Computed values

Li6 N1 O17 Ta6 (space group P1) was studied in r²SCAN+D3(BJ)-ATM, where its largest spin moment on one atom equals 0.665 μB.